First-principles data

NaCl-type CeO by HSE03 -> density of states within about 0.2 eV of the Fermi level 0.442 states/eV per atom, mean Fermi velocity 2.752 10⁵ m/s
AgMoZr6(100) [#12], thickness t = 11.6 Å by BEEF-vdW -> density of states within about 0.2 eV of the Fermi level 1.101 states/eV per atom